DFT results

## SrBiO2F, sheet
LAK results
conduction band minimum below the vacuum level: 2.90 eV

## InGa₂AlTe₄ (space group P3m1, No. 156)
r2SCAN results
remark: doubtful: it includes the strain energy of another functional's geometry
E_f: -0.44 eV/atom

## Cs₂MnTe₂ (space group Ibam, No. 72), -4.5% axial strain along [010] at fixed cross-section
MACE-MPA-0 (machine-learned potential) results
E_strain: 7.482 meV/atom
uniaxial stress (tension positive): -1.373 GPa

## HfSi (space group Cmmm, No. 65)
LDA results
volumetric mass density: 10.34 g/cm³
average distance from each atom to its closest neighbor: 2.703 Å
a: 3.828 Å
lattice constant b: 4.540 Å
cell parameter along the c axis: 3.818 Å
avg. NN distance at the Hf site (12 neighbors): 2.879 Å
lab value: HfSi (FeB type, Pnma): density = 10.27 g/cm³

## Si
GW (G0W0@PBE) results
computed E_gap: 1.09 eV
lab value: band gap = 1.11 eV (300 K)

## HfNbTi₂Si₄ (space group Pmmm, No. 47)
TPSS results
near-Fermi-level density of states (DOS, window half-width ≈ 0.2 eV): 0.563 states/eV per atom

## LiPtInGa (space group F-43m)
PBE results
remark: without LO-TO splitting
highest phonon wavenumber at q = 0 (without LO–TO splitting): 294 cm^-1

## GaAlSb2 (space group P3m1)
PBEsol results
volume: 28.8 Å³ per atom

## BaCu₂S₂ (space group I4/mmm, No. 139)
PET-OMat-S (machine-learned potential) results
incompressibility: 69 GPa

## MgZn4CdO6 (space group P3m1), +0.8% biaxial strain in the (0001) plane
PBE results
E_strain: 0.900 meV/atom
avg. in-plane stress (+ = tension): 1.409 GPa

## Lu₃InGaN₅ (space group R3m, No. 160), fixed Sc₃InGaN₅ cell
LDA results
average distance from each atom to its closest neighbor: 2.196 Å
avg. NN distance at the Lu site (6 neighbors): 2.232 Å

## Ge₅S₂SeTe₂ (space group I4mm, No. 107)
MS2 results
CBM effective mass: 0.21 m₀

## SnSi6C7 (space group R3m), -1% biaxial strain in the (0001) plane
PET-OMat-S (machine-learned potential) results
E_strain: 3.389 meV/atom
avg. in-plane stress (+ = tension): -4.903 GPa

## AlInSb2 (space group P-4m2)
PBE+D3 results
volume: 32.8 Å³ per atom

## Al₂AsP (space group P2₁/m, No. 11)
PET-MAD-S 1.6 (machine-learned potential) results
incompressibility: 73 GPa

## RuPdGeSi (space group P4mm, No. 99)
revTPSS results
remark: doubtful: it includes the strain energy of another functional's geometry
E_f: -0.44 eV/atom